Li4RhH4 (I4/m) was studied in DFT (r2SCAN), where its formation enthalpy equals -0.46 eV/atom.
Within r²SCANh, orthorhombic Ca2Ga2O5 (Ima2) is found to have a theoretical band gap of 3.91 eV.
Within DFT (r2SCAN), hexagonal MnNi3 (P6_3/mmc) is found to have a formation enthalpy of -0.17 eV/atom.
monoclinic In4Si (P2/m) was studied in DFT (r2SCAN), where its magnetization M equals 0.00 μB per atom.